First-principles data

When a Ga atom (with a share of the trapped electrons; neighbours O at 1.86, 1.90 and 1.92 Å; nearest metal Ga at 2.55 Å; 1.46 Å from the defect) at an O vacancy (charge 0; the missing O was bonded to 2 Ga and 1 Zn; nearest metals Ga at 1.5 Å, Ga at 1.5 Å, Zn at 2.1 Å, Zn at 3.0 Å and Zn at 3.4 Å) in amorphous gallium zinc oxide with an atomic Ga:Zn ratio of 1:5 is calculated with r2SCAN meta-GGA (remark: such values missed their lab check; a learned potential made the glass; the sign means little, as η is near 1), the ⁷¹Ga quadrupole coupling constant (C_Q) is 16.8 MHz and the EFG tensor asymmetry is 1.
When SiH₂Cl₂ adsorbate on Ge(111) with a complete Ge–H termination layer (undissociated, 0.80 molecules/nm²) is calculated with RPBE-D3//r2SCAN+rVV10 (remark: not checked against measurements), the E_ads (negative for stable adsorption) is -0.25 eV.
When an O atom (bonded to 2 In and 1 Ga; 3.88 Å from the defect) at an O vacancy holding one H (charge -1; as H on metal; the missing O was bonded to 3 Ga; nearest metals Ga at 1.6 Å, In at 2.2 Å, Ga at 2.3 Å, Ga at 2.9 Å and Ga at 3.4 Å) in amorphous In-Ga oxide (In:Ga = 1:2) is calculated with LAK on r2SCAN geometries (remark: such values missed their lab check; a learned potential made the glass; metals trap two of the electrons, and in HSE06 such forms are almost never as stable as charge +1), the nuclear quadrupole coupling constant C_Q of ¹⁷O is 5.54 MHz.
When an O atom (bonded to 3 Ga; 2.55 Å from the defect) at an O vacancy holding two H (charge 0; as two H on metals; the missing O was bonded to 3 Ga; nearest metals Ga at 1.7 Å, Ga at 1.9 Å, Ga at 2.3 Å, Ga at 3.3 Å and Ga at 3.4 Å) in amorphous gallium zinc oxide with an atomic Ga:Zn ratio of 5:1 is calculated with r2SCAN meta-GGA (remark: such values missed their lab check; a learned potential made the glass), the nuclear quadrupole coupling constant C_Q of ¹⁷O is 4.53 MHz and the EFG tensor asymmetry is 0.68.
When the first transition state in the aqueous cleavage of the W-O bond of WO2(OH)-OWO2OH (a cluster model of WO3) by Cl⁻ (3 further explicit waters, etchant at 1 mol/L, a path on which the metal first binds the new group; at this point: W-Cl forms) is calculated with B3LYP-D4/C-PCM, the absolute value of the imaginary frequency is 41 cm-1.
When a Cl atom (in a molecule with no bond to the surface; bonded to 2 F) of intact adsorbed ClF3 on monoclinic HfO₂(1̄11) fluorinated to 18.3 F atoms/nm² (adsorbed at a surface density of 0.76 × 10¹⁴ per cm²) is calculated with r2SCAN on r2SCAN+rVV10 geometries (remark: the surface is metastable, as it has a lower form; partly dissociated, with a bond stretched by over 18%; a bond of the surface opens), the Bader charge on Cl in the ground state is 1.41 e.
We ran B2GP-PLYP-D3(BJ)//ωB97X-D3(BJ) on the gas-phase dissociative ionization e⁻ + VH(NHMe)3 → V(NHMe)3 + H⁺ + 2 e⁻ (remark: not checked against measurements) and found that its thermodynamic energy threshold E_thr at 0 K is 16.15 eV.
We ran r2SCAN on HSE06 geometries on the N_O–C_O pair in monoclinic zirconia (space group P2₁/c) (charge +2, spin 1/2, on the O site with 3 Zr at a mean 2.09 Å and the O site with 3 Zr at a mean 2.09 Å, about C1 symmetry, nucleus: Zr with 5 O at 2.06 to 2.18 Å, 1 N at 2.28 Å and 1 C at 2.29 Å, 2.29 Å from the atom with the most spin) (remark: hardly checked against measurements for such a metal; the orbital term is left out, and may be large; the isotropic part lacks core polarization; in a test radical the isotropic part was over 25% off the all-electron value) and found that its axial hyperfine parameter b of ⁹¹Zr (defined by A∥ = a + 2b) is -15.8 MHz.
When interstitial F in a stack of monoclinic ZrO2(010) between TiN(001) electrodes with 5.5 more O per nm² (2.4 Å inside the electrode from interface 1, 9.2×10¹³ per cm²) is calculated with DFT (PBEsol) (remark: one site in one model; the defect moves or rebonds away from this site), the atoms-in-molecules (AIM) net charge on the fluorine atom is -0.84 e.
We ran r2SCAN + T-matrix and Boltzmann transport on the point defect Gd_C in 4H-silicon carbide (4H polytype, C k site, charge state +2, 1 unpaired electron, Gd relaxed off-site, free-carrier scattering neglected, defect concentration 1×10²⁰ cm⁻³) (remark: this method missed its lab check on dopants that give free carriers; the defect's scattering is probably a little low; leaves out scattering by the defect's spin or reorientation; may not be converged in the phonon mesh) and found that its lattice thermal conductivity perpendicular to the c axis at room temperature is 86.9 W/m·K and its c-axis lattice thermal conductivity κ_L at room temperature is 86.2 W/m·K.
When the reaction Se-Se + HBr → Se-Br + H-Se of one molecule with one Se-Se bond in vitreous GeSe₂ (representative 2.35 Å Se–Se bond, attacked Se with 1 Se + 1 Ge neighbours, leaving Se with 1 Se + 1 Ge at 91° to the bond) is calculated with PBE0-D3(BJ) on r2SCAN+rVV10 geometries (remark: barely checked against measurements; a learned potential made the glass; probably about 0.2 eV too low, to judge by coupled cluster on molecules), the E_TS − E(lowest state of the molecule beside the bond) is 1.44 eV.
We ran PBEsol ΔSCF on r2SCAN+rVV10 geometries on a surface Mg atom (bonded to 4 O, and to F of the adsorbate; 0.1 Å below the adsorbate-free surface's top heavy atom) beside reacted hexafluorobutadiene (split into C4F5 (on Mg and O) and F (on Mg)) on bare MgO(100) (coverage 0.71 per nm²) (remark: its lab check passed, but had no case like this; other products may be lower) and found that its Mg 2p3/2 relative binding energy (substrate line set to zero) is 1.19 eV.